alpha-cesium lead bromide was studied in DFT-PBE (remark: doubtful: it includes the strain energy of another functional's geometry), where its energy relative to the Pnma structure equals 17.29 meV/atom. Within DFT (LDA), NaSbO₃ (sodium antimonate) (No. 127) (remark: doubtful: it includes the strain energy of another functional's geometry) is found to have an energy relative to the Pnma structure of 34.15 meV/atom. LiMnPO4 (R-3) was studied in SCAN (remark: not the ground state; doubtful: it includes the strain energy of another functional's geometry), where its energy relative to the Pnma structure equals 87.37 meV/atom. rutile (titanium dioxide) was studied in DFT-r2SCAN (remark: doubtful: it includes the strain energy of another functional's geometry), where its energy relative to the Pnma structure equals -57.21 meV/atom. Within MACE-MPA-0 (machine-learned potential), cubic perovskite bismuth ferrite is found to have an energy relative to the Pnma structure of 198.7 meV/atom. Within RPBE, NiSi (P63/mmc) (remark: doubtful: it includes the strain energy of another functional's geometry) is found to have an energy relative to the Pnma structure of 112.5 meV/atom. Within DFT (LDA), rock-salt SnSe (Fm-3m) (remark: doubtful: it includes the strain energy of another functional's geometry) is found to have an energy relative to the Pnma structure of -4.94 meV/atom. Within revTPSS, ZrTe (zirconium monotelluride) (No. 187) is found to have an energy relative to the Pnma structure of -43.07 meV/atom. Within PBEsol+D3(BJ), BaI₂ (barium iodide) (No. 164) is found to have an energy relative to the Pnma structure of 140.8 meV/atom. Within r2SCAN+D3(BJ), SbSI (antimony sulfoiodide) (No. 62) (orthorhombic Pna2_1 symmetry before relaxation) (remark: doubtful: it includes the strain energy of another functional's geometry) is found to have an energy relative to the Pnma structure of 0.03 meV/atom. GeS (F-43m) was studied in PET-OMat-S (machine-learned potential) (remark: doubtful: it includes the strain energy of another functional's geometry), where its energy relative to the Pnma structure equals 269.6 meV/atom. Within DFT (LDA), α-bismuth trifluoride (initially in the Fm-3m phase) (remark: doubtful: it includes the strain energy of another functional's geometry) is found to have an energy relative to the Pnma structure of 190.6 meV/atom. CaCO3 (P321) was studied in DFT (LDA) (remark: doubtful: it includes the strain energy of another functional's geometry), where its energy relative to the Pnma structure equals -6.17 meV/atom. GeF2 (P212121) was studied in DFT-r2SCAN (remark: doubtful: it includes the strain energy of another functional's geometry), where its energy relative to the Pnma structure equals -5.01 meV/atom. ZrSi (zirconium monosilicide) (No. 65) was studied in PET-MAD-S 1.6 (machine-learned potential), where its energy relative to the Pnma structure equals 437.9 meV/atom. Mg₂SiO₄ (magnesium orthosilicate) (No. 227) was studied in PBE+D4 (remark: doubtful: it includes the strain energy of another functional's geometry), where its energy relative to the Pnma structure equals 79.22 meV/atom. CaF2 (P4/mmm) was studied in PBE+D3(BJ), where its energy relative to the Pnma structure equals 237.8 meV/atom. LiTaO₃ (lithium tantalate) (No. 63) was studied in DFT-PBE (remark: doubtful: it includes the strain energy of another functional's geometry), where its energy relative to the Pnma structure equals 35.52 meV/atom. Within DFT-PBE, GdFeO3-type VYO₃ (P21/c before relaxation) (remark: doubtful: it includes the strain energy of another functional's geometry) is found to have an energy relative to the Pnma structure of 0.02 meV/atom. Within DFT-PBE, Ni2In-type CaH2 (P63/mmc) is found to have an energy relative to the Pnma structure of 56.36 meV/atom. Within DFT (LDA), GaYO₃ (No. 12) (remark: doubtful: it includes the strain energy of another functional's geometry) is found to have an energy relative to the Pnma structure of 178.6 meV/atom. cubic SrZrO3 (Pm-3m) was studied in rigid-ion Morse (force field), where its energy relative to the Pnma structure equals 20.89 meV/atom. PdSi (palladium monosilicide) (No. 140) was studied in LAK (remark: doubtful: it includes the strain energy of another functional's geometry), where its energy relative to the Pnma structure equals 27.68 meV/atom. LiFePO₄ (lithium iron phosphate) (No. 82) was studied in DFT-r2SCAN (remark: doubtful: it includes the strain energy of another functional's geometry), where its energy relative to the Pnma structure equals 71.16 meV/atom. KTaO₃ (potassium tantalate) (No. 63) was studied in DFT-r2SCAN, where its energy relative to the Pnma structure equals -14.27 meV/atom. Within DFT-PBE, cubic lead zirconate (No. 221) is found to have an energy relative to the Pnma structure of 40.36 meV/atom. Within DFT-PBEsol, SrHfO3 (P4/mbm) is found to have an energy relative to the Pnma structure of 13.76 meV/atom. Al₂SiO₅ (No. 15) was studied in DFT-r2SCAN, where its energy relative to the Pnma structure equals 78.82 meV/atom. Within AM05, PtSi (platinum silicide) (No. 221) (remark: doubtful: it includes the strain energy of another functional's geometry) is found to have an energy relative to the Pnma structure of 422.3 meV/atom. PtGe (platinum monogermanide) (No. 216) was studied in WC (remark: doubtful: it includes the strain energy of another functional's geometry), where its energy relative to the Pnma structure equals 362.1 meV/atom. Within optB88-vdW, cubic barium chloride (remark: doubtful: it includes the strain energy of another functional's geometry) is found to have an energy relative to the Pnma structure of 19.42 meV/atom. cubic perovskite strontium stannate was studied in rigid-ion Morse (force field), where its energy relative to the Pnma structure equals 4.66 meV/atom.